DFT results

Within DFT-r2SCAN, Y3Mg2VS8 (R-3m) (at 300 K) is found to have a lattice contribution to the thermal conductivity along a within one grain of size 100 nm of 3.1 W/m·K, an intragranular κ$_{lat}$ along the b axis (grain size 100 nm) of 3.1 W/m·K and a lattice contribution to the thermal conductivity along c within one grain of size 100 nm of 2.7 W/m·K.